amorphous InGaZnO₄ bearing 6.9 OH groups per square nanometer, surface O atom (bonded to 2 Ga and In, and to In of the adsorbate; 2.7 Å below the adsorbate-free surface's top heavy atom) beside the adsorbed product of the step O-InCl2* + H2O → O-InCl(OH)* + HCl (earlier: InCl3 monomer binds at O-H and loses Cl as HCl), at a coverage of 0.86/nm²
functional: r2SCAN ΔSCF on r2SCAN+rVV10 geometries
remark: its lab check passed, but had no case like this; one small patch, and a learned potential made the glass; the surface is metastable, as it has a lower form; the product may have lower forms
EB(O 1s) (adsorbate-free surface E_vac = 0, calibrated to one experimental line): 535.23 eV
O 1s binding energy shift relative to the substrate peak: 0.68 eV
initial-state contribution to the O 1s core-level shift relative to the substrate peak: 0.50 eV
ΔBE_final(O 1s) vs. substrate peak: 0.18 eV

α-cristobalite SiO2(101) with 4.9 OCH3 per nm², surface O atom (bonded to Si, and to Al of the adsorbate; 1.3 Å below the adsorbate-free surface's top heavy atom) beside reacted AlMe2Cl (split into CH3AlCl (on O) and C2H6 (with CH3 from the slab, with no bond to the surface)), coverage 0.61 per nm²
functional: r2SCAN ΔSCF on r2SCAN+rVV10 geometries
remark: its lab check passed, but had no case like this; other products may be lower
EB(O 1s) (adsorbate-free surface E_vac = 0, calibrated to one experimental line): 535.72 eV
O 1s binding energy shift relative to the substrate peak: -1.14 eV
initial-state contribution to the O 1s core-level shift relative to the substrate peak: -1.03 eV
ΔBE_final(O 1s) vs. substrate peak: -0.11 eV

CH₃-terminated Si(111) (one CH₃ per surface Si atom), O atom (bonded to 2 Si of the surface; one of 2 alike) of reacted RuO4 (split into HORu (with H from the slab, on C) and 3 × O (on Si)), at a coverage of 0.87/nm²
functional: PBEsol ΔSCF on r2SCAN+rVV10 geometries
remark: its lab check passed, but had no case like this; other products may be lower
EB(O 1s) (adsorbate-free surface E_vac = 0, calibrated to one experimental line): 535.01 eV

hydroxyl-terminated α-Al₂O₃(0001) at a bridging OH coverage of 15.3 nm⁻², surface O atom (bonded to 2 Al, and to Si of the adsorbate; level with the adsorbate-free surface's top heavy atom; one of 2 alike) beside the adsorbed product of the step O-H* + O-SiH(NMe2)2* → (O)2SiH(NMe2)* + HNMe2 (earlier: SiH(NMe2)3 binds at O-H and loses NMe2 as HNMe2), at a coverage of 0.73/nm²
functional: HSE06 ΔSCF on r2SCAN+rVV10 geometries
remark: its lab check passed, but had no case like this; the product may have lower forms
EB(O 1s) (adsorbate-free surface E_vac = 0, calibrated to one experimental line): 534.96 eV
O 1s binding energy shift relative to the substrate peak: 0.80 eV

bare Pt(111) surface, O atom (bonded to H and C, and to Pt of the surface) of intact adsorbed EtOH, at a coverage of 0.94/nm²
functional: PBEsol ΔSCF on r2SCAN+rVV10 geometries
BE(O 1s) relative to the Fermi edge with single-line experimental calibration: 532.25 eV

hydroxyl-covered hexagonal La₂O₃(0001) bearing 10.0 OH groups per square nanometer, surface O atom (bonded to 3 La, and to Al of the adsorbate; 0.4 Å below the adsorbate-free surface's top heavy atom) beside the adsorbed product of the step O-H* + O-AlMe2* → (O)2AlMe* + CH4 (earlier: AlMe3 monomer binds at O-H and loses Me as CH4), at a coverage of 0.83/nm²
functional: HSE06 ΔSCF on r2SCAN+rVV10 geometries
remark: its lab check passed, but had no case like this; one of several forms of this termination; the surface is metastable, as it has a lower form; the product may have lower forms; a little less sure, as it converged slowly
EB(O 1s) (adsorbate-free surface E_vac = 0, calibrated to one experimental line): 532.61 eV

clean m-HfO₂(001), surface O atom (bonded to 2 Hf, and to Ta of the adsorbate; 0.1 Å above the adsorbate-free surface's top heavy atom) beside reacted Ta(NMe2)5 (split into C8H24N4Ta (on Hf and O) and C2H6N (on Hf)), at a coverage of 0.95/nm²
functional: HSE06 ΔSCF on r2SCAN+rVV10 geometries
remark: its lab check passed, but had no case like this; the surface is metastable, as it has a lower form; includes a rearrangement of the slab; other products may be lower
EB(O 1s) (adsorbate-free surface E_vac = 0, calibrated to one experimental line): 536.06 eV
O 1s binding energy shift relative to the substrate peak: 0.02 eV

bixbyite (Ia-3) In₂O₃ with a hydroxylated (111) face carrying bridging OH at an areal density of 3.4 nm⁻², O atom (in C2H6GaO; bonded to H and Ga; accepting an H bond from O) of the adsorbed product of the step O-GaEt2* + H2O → O-GaEt(OH)* + C2H6 (earlier: GaEt3 binds at O-H and loses Et as C2H6), at a coverage of 0.56/nm²
functional: PBEsol ΔSCF on r2SCAN+rVV10 geometries
remark: its lab check passed, but had no case like this; the product may have lower forms
EB(O 1s) (adsorbate-free surface E_vac = 0, calibrated to one experimental line): 536.08 eV
O 1s binding energy shift relative to the substrate peak: 2.03 eV

hydroxyl-terminated beta-Ga₂O₃ (010) surface carrying 5.8 OH/nm² at terminal sites and 5.8 OH/nm² at bridging sites, surface O atom (bonded to 2 Ga; accepting an H bond from N, accepting an H bond from O; 1.7 Å below the adsorbate-free surface's top heavy atom) beside reacted HfCp(NMe2)3 (turned into C11H25HfN3 (with H2 from the slab, on O)), at a coverage of 0.73/nm²
functional: PBEsol ΔSCF on r2SCAN+rVV10 geometries
remark: its lab check passed, but had no case like this; other products may be lower
EB(O 1s) (adsorbate-free surface E_vac = 0, calibrated to one experimental line): 534.88 eV
O 1s binding energy shift relative to the substrate peak: -0.89 eV

(0001) face of wurtzite-structure ZnO after hydroxylation, carrying 5.6 OH bridges per nm², O atom (in C2H5OZn; bonded to C and Zn, and to Zn of the surface) of the adsorbed product of the step O-ZnEt* + H2O2 → O-Zn(OEt)* + H2O (earlier: ZnEt2 binds at O-H and loses Et as C2H6), at a coverage of 0.92/nm²
functional: PBEsol ΔSCF on r2SCAN+rVV10 geometries
remark: its lab check passed, but had no case like this; the slab has an unscreened polarization field; the slab's own field lowers the top's lines by roughly 0.2 eV against the substrate's; the product may have lower forms
EB(O 1s) (adsorbate-free surface E_vac = 0, calibrated to one experimental line): 534.30 eV
O 1s binding energy shift relative to the substrate peak: 0.78 eV

adsorbate-free Y₂O₃(111) in the bixbyite structure, O atom (bonded to Mo, and to Y of the surface) of intact adsorbed MoO2Cl2, at a coverage of 0.52/nm²
functional: HSE06 ΔSCF on r2SCAN+rVV10 geometries
remark: its lab check passed, but had no case like this; partly dissociated, with a bond stretched by over 18%; at best metastable, as a reacted form is lower; less sure, as electrons probably drifted into a level that the hole pulls down
EB(O 1s) (adsorbate-free surface E_vac = 0, calibrated to one experimental line): 535.97 eV
O 1s binding energy shift relative to the substrate peak: 2.22 eV

amorphous Ta₂O₅ bearing 4.7 OH groups per square nanometer, surface O atom (bonded to Ta, and to Zr of the adsorbate; 0.4 Å below the adsorbate-free surface's top heavy atom) beside the adsorbed product of the step O-H* + ZrCp(NMe2)3 → O-Zr(C5H5)(NMe2)2* + HNMe2, at a coverage of 0.79/nm²
functional: HSE06 ΔSCF on r2SCAN+rVV10 geometries
remark: its lab check passed, but had no case like this; one small patch, and a learned potential made the glass; the surface is metastable, as it has a lower form; the product may have lower forms
EB(O 1s) (adsorbate-free surface E_vac = 0, calibrated to one experimental line): 535.56 eV
O 1s binding energy shift relative to the substrate peak: 0.25 eV

bare 4H-SiC(112̄0), O atom (in OH; bonded to H, and to Si of the surface) of reacted H2O (split into OH (on Si) and H (on C)), at a coverage of 0.93/nm²
functional: HSE06 ΔSCF on r2SCAN+rVV10 geometries
remark: other products may be lower
EB(O 1s) (adsorbate-free surface E_vac = 0, calibrated to one experimental line): 536.47 eV

bare Pd(111), O atom (bonded to H and C, and to Pd of the surface) of intact adsorbed EtOH, coverage 0.95 per nm²
functional: PBEsol ΔSCF on r2SCAN+rVV10 geometries
BE(O 1s) relative to the Fermi edge with single-line experimental calibration: 532.28 eV

bare Ni(111) surface, O atom (in C6H5CoO; bonded to C, and to Ni of the surface) of the adsorbed product of the step CoCp(CO)2 → Co(C5H5)(CO)* + CO*, at a coverage of 1.20/nm²
functional: r2SCAN ΔSCF on r2SCAN+rVV10 geometries
remark: its lab check passed, but had no case like this; the product may have lower forms
BE(O 1s) relative to the Fermi edge with single-line experimental calibration: 530.84 eV